K₂Li₂CdF₆ (C2/m) by DFT-r2SCAN -> d_NN(Li–F) 1.74 Å, d_NN(Cd–F) 2.21 Å, d_NN(K–F) 2.66 Å
AgMgUS₄ (Imma) by DFT-r2SCAN -> ⟨V_Bader⟩(Ag) 22.1 Å^3, ⟨V_Bader⟩(Mg) 5.7 Å^3, ⟨V_Bader⟩(U) 18.5 Å^3, ⟨V_Bader⟩(S) 28.6 Å^3
LaYPt4Sn2 (P-6m2) by DFT-r2SCAN -> CIE 1976 lightness 69, a* 6, CIELAB b* 4, C*_ab 7
K₃EuGe₃O₈(OH)₂ (Pnma) by DFT-r2SCAN -> effective electron mass in the a direction 6.6 m_0, m_e*[001] 10 m_0
Sr₃LaCo₄O₁₂ (Pm) by DFT-HSE06 -> largest sphere-integrated Co moment magnitude 0.98 Bohr magnetons, largest sphere-integrated O moment magnitude 0.10 Bohr magnetons
TiMoN (P4/nmm) by DFT-r2SCAN -> theoretical E_gap 0.00 eV
Ni2RuCu (P4/mmm) by DFT-r2SCAN -> average spin moment per Ni atom including induced moments 0.34 Bohr magnetons, average spin moment per Ru atom including induced moments 0.28 Bohr magnetons
Sc6PtTe2 (P-62m) by DFT-r2SCAN -> d_NN(Sc–Pt) 2.70 Å, d_NN(Sc–Te) 3.00 Å
YCoNiB₂ (I-4m2) by DFT-r2SCAN -> ⟨V_Bader⟩(Y) 13.7 Å^3, ⟨V_Bader⟩(Co) 11.3 Å^3, ⟨V_Bader⟩(Ni) 11.3 Å^3, ⟨V_Bader⟩(B) 11.2 Å^3
CrSiO₃ (C2/c) by r²SCAN+U -> d_NN(Si–O) 1.60 Å, d_NN(Cr–O) 2.01 Å
BaAs₂Te₂Se₆ (P-1) by r²SCAN + spin-orbit coupling -> hole-band spin splitting 0.00 meV, valence-band spin-splitting strength α_v 0.00 eV Å, conduction-band spin splitting 0.00 meV, conduction-band spin-splitting coefficient α 0.00 eV Å
VCrC (P2₁/c) by DFT-r2SCAN -> d_NN(Cr–C) 1.97 Å, d_NN(V–C) 2.00 Å